Computed values

crystal & symmetry & theory & shear elastic modulus [GPa] & Young's modulus (Y) [GPa] \\
\hline
Hf2V3Ru & P63/mmc & r2SCAN & 65.8 & 176 \\